Simulation summary

When intermetallic MnNi3Ga2 in P-3m1, No. 164 is calculated with DFT (LDA), the density of states within about 0.2 eV of the Fermi level is 0.607 states/eV per atom, the spin polarisation near the Fermi level is -26.39 % and the largest spin moment on one atom is 3.185 μB. When a (100)-oriented surface of intermetallic MgLaCuGa2 in I-4m2, No. 119 (slab thickness = 8.5 Å) is calculated with WC, the density of states within about 0.2 eV of the Fermi level is 0.469 states/eV per atom. When a (101)-oriented surface of calcium nickel silicide (CaNi4Si2) in I4/mcm, No. 140 (slab thickness = 7.6 Å) is calculated with DFT (PBEsol), the density of states within about 0.2 eV of the Fermi level is 0.614 states/eV per atom. When intermetallic Mg2Zr2Zn in I4/mmm, No. 139 is calculated with hybrid DFT (HSE06), the density of states within about 0.2 eV of the Fermi level is 0.554 states/eV per atom. When intermetallic V2FeGa in Ama2, No. 40 is calculated with BEEF-vdW, the density of states within about 0.2 eV of the Fermi level is 0.645 states/eV per atom. We ran hybrid DFT (HSE06) on a (10-11)-oriented surface of intermetallic Rh4Cu in R-3m, No. 166 (slab thickness = 9.2 Å) (remark: doubtful) and found that its density of states within about 0.2 eV of the Fermi level is 0.887 states/eV per atom. When a (001)-oriented slab of yttrium indium telluride (Y5InTe4) (thickness t ≈ 9 Å (ordered-cell indices), Ga substitution at the outermost In sites) is calculated with DFT (r2SCAN), the density of states within about 0.2 eV of the Fermi level is 0.359 states/eV per atom. We ran r2SCAN+D3(BJ)-ATM on MgVN2 in R-3m and found that its density of states within about 0.2 eV of the Fermi level is 0.216 states/eV per atom, its mean Fermi velocity is 2.093 10⁵ m/s, its spin polarisation near the Fermi level is 71.68 % and its largest spin moment on one atom is 0.893 μB. When the (001) surface of Au3Ag2Zn2 in C2/m (18.9 Å film) is calculated with DFT (PBEsol), the density of states within about 0.2 eV of the Fermi level is 0.312 states/eV per atom. When the (001) surface of Sc4FeBi in C2/c (10.3 Å film) is calculated with hybrid DFT (HSE06), the density of states within about 0.2 eV of the Fermi level is 0.581 states/eV per atom. When a (001)-oriented slab of intermetallic MoNi2 (roughly 11 Å in thickness, outermost Ni sites occupied by Co) is calculated with DFT (r2SCAN), the density of states within about 0.2 eV of the Fermi level is 0.774 states/eV per atom, the spin polarisation near the Fermi level is -2.85 % and the largest spin moment on one atom is 1.691 μB. We ran DFT (r2SCAN) on the (010) surface of Mg2ScSn3 in Cmmm (14.3 Å film) and found that its density of states within about 0.2 eV of the Fermi level is 0.402 states/eV per atom. When a (10-11)-oriented surface of intermetallic CaMg3 in P63/mmc, No. 194 (slab thickness = 3.9 Å) is calculated with DFT (PBEsol) (remark: doubtful), the density of states within about 0.2 eV of the Fermi level is 0.798 states/eV per atom. We ran hybrid DFT (HSE06) on the (010) surface of CoSi in P21/c (8.7 Å film) and found that its density of states within about 0.2 eV of the Fermi level is 0.292 states/eV per atom. We ran SOGGA on the (101) surface of Fe2PtAl3 in P4/mmm (11.0 Å film) and found that its density of states within about 0.2 eV of the Fermi level is 0.713 states/eV per atom, its spin polarisation near the Fermi level is -23.64 % and its largest spin moment on one atom is 2.683 μB. When a (11-20)-oriented surface of intermetallic IrAg2CuAl4 in P3m1, No. 156 (slab thickness = 8.4 Å) is calculated with r2SCAN+SOC (remark: doubtful: the cells may differ in a second way, such as a distortion that only some of them made, so their differences needn't come from the stated change), the density of states within about 0.2 eV of the Fermi level is 0.317 states/eV per atom. We ran DFT (LDA) on a (110)-oriented surface of intermetallic Rh3Cu4 in I4/mmm, No. 139 (slab thickness = 5.7 Å) and found that its density of states within about 0.2 eV of the Fermi level is 1.422 states/eV per atom. We ran rev-vdW-DF2 on a (110) film of TiPd2Sn (about 9 Å thick, with Pt for the outermost Pd) and found that its density of states within about 0.2 eV of the Fermi level is 0.776 states/eV per atom. When a (10-10)-oriented surface of MgZn2-type CaCd2 (slab thickness = 15.4 Å) is calculated with r2SCAN+SOC, the density of states within about 0.2 eV of the Fermi level is 0.509 states/eV per atom. We ran hybrid DFT (HSE06) on the (100) surface of MoNi4 in I4/m (8.5 Å film) and found that its density of states within about 0.2 eV of the Fermi level is 0.513 states/eV per atom. When yttrium platinum phosphide (Y2Pt6P) in R-3m, No. 166 is calculated with DFT (PBEsol), the density of states within about 0.2 eV of the Fermi level is 0.319 states/eV per atom. We ran hybrid DFT (HSE06) on intermetallic BaMgAuZn in R3m, No. 160 and found that its density of states within about 0.2 eV of the Fermi level is 0.431 states/eV per atom and its mean Fermi velocity is 7.217 10⁵ m/s. When a (11-20)-oriented surface of lanthanum aluminum silicide (LaAlSi2) in P-3m1, No. 164 (slab thickness = 10.4 Å) is calculated with DFT (r2SCAN), the density of states within about 0.2 eV of the Fermi level is 0.320 states/eV per atom. We ran r2SCAN+rVV10 on Ge3Si2C in P3m1, No. 156 and found that its density of states within about 0.2 eV of the Fermi level is 0.097 states/eV per atom. We ran hybrid DFT (HSE06) on a (100)-oriented surface of intermetallic WRuNi2 in I-4m2, No. 119 (slab thickness = 3.7 Å) and found that its density of states within about 0.2 eV of the Fermi level is 0.830 states/eV per atom. When intermetallic Sc3RuPd2 in P4/mmm, No. 123 is calculated with r2SCAN+rVV10, the density of states within about 0.2 eV of the Fermi level is 0.517 states/eV per atom. When a (001)-oriented surface of indium telluride (In3Te) in Pnma, No. 62 (slab thickness = 12.9 Å) is calculated with DFT (PBEsol) (remark: doubtful), the density of states within about 0.2 eV of the Fermi level is 0.378 states/eV per atom. We ran hybrid DFT (HSE06) on a (10-10)-oriented surface of Sc2SbSe in R-3m, No. 166 (slab thickness = 10.2 Å) and found that its density of states within about 0.2 eV of the Fermi level is 0.460 states/eV per atom. When a (110)-oriented surface of intermetallic TiAuAl in I4mm, No. 107 (slab thickness = 8.3 Å) is calculated with DFT (r2SCAN), the density of states within about 0.2 eV of the Fermi level is 0.846 states/eV per atom. When a (010)-oriented surface of Y6P5As in C2/m, No. 12 (slab thickness = 6.0 Å) is calculated with GAM, the density of states within about 0.2 eV of the Fermi level is 0.405 states/eV per atom. We ran DFT (PBEsol) on a (001)-oriented surface of intermetallic Ca5Au2 in C2/c, No. 15 (slab thickness = 11.4 Å) and found that its density of states within about 0.2 eV of the Fermi level is 0.795 states/eV per atom. We ran HSEsol on Sc4Ni5Zn in P4/mmm and found that its density of states within about 0.2 eV of the Fermi level is 0.429 states/eV per atom.